trigonal CuAlF6 (P3); GGA-PBEsol (remark: doubtful); atomic volume 11.0 Å³/atom
orthorhombic ZrTaMo2S8 (Pmm2), (010)-plane biaxial strain: +2%; rev-vdW-DF2; calculated E_gap 0.00 eV
tetragonal BeCN2 (I-42d), (001)-plane biaxial strain: -0.75%; HSE; calculated smallest valence-to-conduction band gap at the same k-point 5.882 eV; hole eff. mass (directional harmonic avg.) 1.648 m_0; strain-induced change in total energy 0.537 meV per atom; mean biaxial stress (tension positive) -0.942 GPa
rhombohedral Rh4Ir (R-3m); GGA-PBEsol; electronic density of states near the Fermi level (within about 0.2 eV) 1.205 states/eV per atom; Voigt–Reuss–Hill shear modulus 187.2 GPa; modulus of elasticity (Hill average) 468.7 GPa; single-crystal elastic constant C11 593.3 GPa; single-crystal elastic constant C12 193.0 GPa; single-crystal elastic constant C13 162.3 GPa